- MnPd4Au4 [I4/mmm]: r2SCAN meta-GGA ρλ along the worst axis 12.3 ×10⁻¹⁶ Ω m², transport spin polarization 15 %